Simulation summary

C on O's site near the interface of amorphous HfO2 on amorphous In3GaZn2O8, 6.4 Å into the amorphous In3GaZn2O8 from interface 2; TASK (remark: one site in one model; one charge is only metastable; the glass itself may hold the carrier; includes a wider rearrangement of the stack; the same calculation in HSE06 missed its lab check); thermodynamic charge-state transition energy (+5/+4) measured from the valence band top of amorphous In$_{3}$GaZn$_{2}$O$_{8}$ -0.39 eV
nitrogen on the oxygen site near the interface of a-Al$_{2}$O$_{3}$ on a-In$_{3}$GaZn$_{2}$O$_{8}$, 0.1 Å into the amorphous In3GaZn2O8 from interface 1; HISS (remark: one site in one model; a metastable level in HSE06; the glass itself may hold the carrier; includes a wider rearrangement of the stack; its depth differs with its charge; the same calculation in HSE06 missed its lab check); thermodynamic charge-state transition energy (+2/+1) measured from the valence band top of amorphous In$_{3}$GaZn$_{2}$O$_{8}$ 3.13 eV